single Ga adatom on the Pt(111) surface by r2SCAN+rVV10 (remark: the program warned about an electronic state) -> d_min(adatom–Pt) at the lowest-energy adsorption site 2.47 Å, elevation above the unadsorbed surface's outermost atom at the energetically lowest site 1.90 Å, atoms-in-molecules (AIM) charge at the lowest-energy site 0.63 e, adatom local spin magnetic moment, magnitude, by Hirshfeld analysis at the energetically most favorable site 0.00 Bohr magnetons, energy in the hcp hollow less that in the fcc hollow -0.022 eV